r²SCAN run on SiO2 in P41212, (001)-oriented surface, α-cristobalite structure, 20.7 Å slab, relaxed in the 1×1 cell, cut between atomic planes 0.79 Å apart, with O outermost on both sides, for the outermost O atom (remark: may depend on the slab's thickness; the slab may have begun to change phase, so it may depend on the thickness) finished: outward relaxation relative to the bulk-terminated position = -0.12 Å, magnitude of the lateral shift from the unrelaxed bulk position = 0.26 Å, QTAIM atomic charge = -1.47 e, minimum O-Si distance = 1.511 Å
PBEsol run on Ir in Fm-3m, surface step with line direction [001] on the (110) plane, average over 11-fold coordinated Ir atoms (neighbors within 3.25 Å) on the stepped (320) surface with 6.8 Å wide terraces and unreconstructed single-layer steps finished: atomic shift from the bulk-truncated position perpendicular to the vicinal plane (positive toward the vacuum) = 0.04 Å, average bond length change relative to bulk = -0.6 %, εd − EF (occupied states only) = -3.71 eV
r²SCAN run on CaO in Fm-3m, (110)-oriented surface, slab thickness 15.2 Å, 1×1 surface unit cell, geometry optimized, interplanar distance at the cut 1.69 Å, mixed Ca/O termination on both faces, O at depth 1.51 Å from the uppermost atom finished: outward relaxation relative to the bulk-terminated position = 0.07 Å, magnitude of the lateral shift from the unrelaxed bulk position = 0.00 Å, QTAIM atomic charge = -1.49 e, minimum O-Ca distance = 2.266 Å
PBEsol run on TiN in Fm-3m, A step (close-packed, with a square microfacet) on the Ti-ended (111) surface, unreconstructed, one layer high, from the vicinal (335) surface with terraces 9.5 Å wide, lowest-energy edge termination in PBEsol at midway chemical potentials, whose least coordinated atom is N with 3 neighbours, with 1.3 more N atoms per period than the crystal and its terraces would have, mean over the Ti atoms with 3 neighbours within 2.53 Å finished: atomic shift from the bulk-truncated position perpendicular to the vicinal plane (positive toward the vacuum) = -0.16 Å, average bond length change relative to bulk = -5.2 %, εd − EF (occupied states only) = -2.71 eV
PBEsol run on Rh in Fm-3m, kink in the close-packed A ledge with a square microfacet on the (111) surface plane, unreconstructed vicinal (15 13 23) surface, kink spacing 12.0 Å, terrace width 8.7 Å, averaged over Rh atoms with coordination number 10 (cutoff 3.20 Å) finished: atomic shift from the bulk-truncated position perpendicular to the vicinal plane (positive toward the vacuum) = 0.04 Å, average bond length change relative to bulk = 0.0 %, εd − EF (occupied states only) = -2.67 eV
PBEsol run on W in Im-3m, kink in a step parallel to the [1-11] direction on the (110) facet, non-reconstructed (13 11 -4) vicinal model, 9.1 Å between kinks, 9.3 Å terraces, W site with CN = 9 for r_cut = 3.28 Å finished: atomic shift from the bulk-truncated position perpendicular to the vicinal plane (positive toward the vacuum) = -0.14 Å, average bond length change relative to bulk = -1.8 %, εd − EF (occupied states only) = -2.40 eV
r²SCAN run on CdSe in P63mc, (10-10)-oriented surface, wurtzite, 18.8 Å thick slab, relaxed (1×1) surface cell, cleaved between planes 2.50 Å apart, each face terminated by Cd and Se, Se atom 1.49 Å below the topmost atom finished: outward relaxation relative to the bulk-terminated position = -0.02 Å, magnitude of the lateral shift from the unrelaxed bulk position = 0.02 Å, QTAIM atomic charge = -0.79 e, minimum Se-Cd distance = 2.617 Å